Computed values

* amorphous In-Ga-Zn oxide (In:Ga:Zn = 2:1:1), Zn atom (bonded to 4 O; 3.99 Å from the defect) at interstitial H (charge -1; as a hydroxyl; nearest metals In at 2.6 Å, Zn at 2.6 Å, In at 2.6 Å, In at 2.6 Å and Zn at 2.7 Å): LAK on r2SCAN geometries (remark: such values missed their lab check; a learned potential made the glass; it may ionize in a larger cell; metals trap two of the electrons, and in HSE06 such forms are almost never as stable as charge +1) quadrupole coupling C_Q of ⁶⁷Zn 25.8 MHz
* amorphous InGaZnO4 of low density (5.24 g/cm³), Zn atom (bonded to 4 O; 3.69 Å from the defect) at an O vacancy (charge +2; the missing O was bonded to 1 In, 2 Ga and 1 Zn; nearest metals Ga at 1.9 Å, Ga at 2.0 Å, Zn at 2.1 Å, In at 2.5 Å and Zn at 3.7 Å): DFT-r2SCAN (remark: such values missed their lab check; a learned potential made the glass; includes a lasting rearrangement of the glass) quadrupole coupling C_Q of ⁶⁷Zn 27.7 MHz, field-gradient asymmetry η 0.42
* amorphous phase of In-Ga-Zn-O with 1:3:6 cation stoichiometry, Zn atom (bonded to 4 O; 3.03 Å from the defect) at an O vacancy (charge 0; the missing O was bonded to 2 Ga and 1 Zn; nearest metals Ga at 1.3 Å, Ga at 1.3 Å, Zn at 3.0 Å, Zn at 3.0 Å and Zn at 3.5 Å): DFT-r2SCAN (remark: such values missed their lab check; a learned potential made the glass; includes a lasting rearrangement of the glass; the sign means little, as η is near 1) quadrupole coupling C_Q of ⁶⁷Zn -16.0 MHz, field-gradient asymmetry η 0.95
* amorphous phase of In-Ga-Zn-O with 4:2:3 cation stoichiometry, Zn atom (bonded to 4 O; to 5 O without the defect; 2.93 Å from the defect) at an O vacancy holding one H (charge -1; as H on metal; the missing O was bonded to 1 In, 1 Ga and 2 Zn; nearest metals Ga at 1.7 Å, Zn at 2.1 Å, In at 2.5 Å, Zn at 2.9 Å and Zn at 3.5 Å): HSE06 on r2SCAN geometries (remark: such values missed their lab check; a learned potential made the glass; it may ionize in a larger cell; metals trap two of the electrons, and in HSE06 such forms are almost never as stable as charge +1; the sign means little, as η is near 1) quadrupole coupling C_Q of ⁶⁷Zn -20.9 MHz
* amorphous In-Ga-Zn oxide (In:Ga:Zn = 2:1:2), Zn atom (bonded to 4 O; 2.13 Å from the defect) at an O vacancy (charge +2; the missing O was bonded to 3 In and 1 Zn; nearest metals In at 2.1 Å, Zn at 2.1 Å, In at 2.3 Å, In at 2.7 Å and In at 3.3 Å): LAK on r2SCAN geometries (remark: such values missed their lab check; a learned potential made the glass) quadrupole coupling C_Q of ⁶⁷Zn -19.1 MHz
* amorphous In-Zn oxide (In:Zn = 1:3), Zn atom (bonded to 4 O at 1.89 to 2.08 Å), defect-free, quenched sample 3: r2SCAN with semicore states (remark: such values missed their lab check; a learned potential made the glass) quadrupole coupling C_Q of ⁶⁷Zn 22.3 MHz
* amorphous phase of In-Ga-Zn-O with 3:1:2 cation stoichiometry, Zn atom (bonded to 4 O; 3.57 Å from the defect) at an O vacancy holding one H (charge +1; as H on metal; the missing O was bonded to 3 In and 1 Ga; nearest metals In at 2.0 Å, In at 2.2 Å, In at 2.3 Å, Ga at 2.8 Å and Zn at 3.2 Å): LAK on r2SCAN geometries (remark: such values missed their lab check; a learned potential made the glass) quadrupole coupling C_Q of ⁶⁷Zn -13.0 MHz
* amorphous In-Ga-Zn oxide (In:Ga:Zn = 5:1:3), Zn atom (bonded to 4 O at 1.93 to 2.09 Å), defect-free, quenched sample 2: HSE06 on r2SCAN geometries (remark: such values missed their lab check; a learned potential made the glass) quadrupole coupling C_Q of ⁶⁷Zn 23.8 MHz
* amorphous In-Zn-O with In:Zn = 1:5, Zn atom (bonded to 3 O and 1 H; to 4 O without the defect; 1.71 Å from the defect) at interstitial H (charge -1; as H on metal; nearest metals Zn at 1.6 Å, Zn at 1.7 Å, Zn at 2.4 Å, Zn at 2.6 Å and Zn at 3.1 Å): DFT-r2SCAN (remark: such values missed their lab check; a learned potential made the glass; usually not the lowest form at this charge) quadrupole coupling C_Q of ⁶⁷Zn 34.4 MHz, field-gradient asymmetry η 0.15
* amorphous Ga-Zn-O with Ga:Zn = 2:1, Zn atom (bonded to 4 O at 1.92 to 2.09 Å), quenched, defect-free, sample ID 1: HSE06 on r2SCAN geometries (remark: such values missed their lab check; a learned potential made the glass) quadrupole coupling C_Q of ⁶⁷Zn 25.2 MHz
* amorphous In-Ga-Zn oxide (In:Ga:Zn = 2:1:3), Zn atom (bonded to 5 O; 3.56 Å from the defect) at an O vacancy holding one H (charge +1; as H on metal; the missing O was bonded to 2 In and 2 Zn; nearest metals In at 1.9 Å, Zn at 1.9 Å, In at 2.4 Å, Zn at 2.4 Å and Zn at 3.7 Å): HSE06 on r2SCAN geometries (remark: such values missed their lab check; a learned potential made the glass) quadrupole coupling C_Q of ⁶⁷Zn 14.3 MHz
* amorphous phase of In-Ga-Zn-O with 5:1:6 cation stoichiometry, Zn atom (neighbours O at 1.95, 1.99, 2.01 and 2.06 Å; H at 1.86 Å; nearest metal Zn at 2.85 Å; 1.86 Å from the defect) at interstitial H (charge -1; as H on metal; nearest metals Zn at 1.9 Å, In at 2.0 Å, In at 2.2 Å, Zn at 3.2 Å and Ga at 3.3 Å): DFT-r2SCAN (remark: such values missed their lab check; a learned potential made the glass; usually not the lowest form at this charge) quadrupole coupling C_Q of ⁶⁷Zn -14.2 MHz, field-gradient asymmetry η 0.51